DFT results

- NaLa2Si2Te2 [R-3m]: r²SCAN formation enthalpy -1.18 eV/atom
- tetragonal LiNa2PS4 [#121]: r2SCAN+rVV10 energy relative to competing phases 16 meV atom⁻¹
- antifluorite Li2O: DD-r2SCANH DD-r2SCANH minimum direct gap minus fundamental gap 0.53 eV
- tetragonal SnTl2Sr [#123]: r2SCAN, from the optical spectrum intraband plasma energy ħω_p 6.69 eV
- Na2LiAlF6 [I41/acd]: PBE0 formation enthalpy -3.31 eV/atom
- orthorhombic GaCuCa [#62]: r²SCAN density 4.97 g cm⁻³, energy relative to competing phases 0 meV atom⁻¹, cohesive energy E_c 3.32 eV/atom, DOS at E_F 0.41 per eV per atom
- rhombohedral NbIn2S2 [#160]: r2SCAN+rVV10 spectral width of the transparent region above the lowest plasmon frequency 0.00 eV, energy width of the hyperbolic regime 0.83 eV, chroma √(a*² + b*²) 13, CIE 1976 lightness (L*) 76, CIELAB a* 13, CIELAB b* 4
- hexagonal SrP [#189]: derived from G0W0 from r2SCAN (with r2SCAN's spin-orbit coupling added) theoretical G0W0+SOC band-gap mismatch relative to a target of 0.8 eV 0.73 eV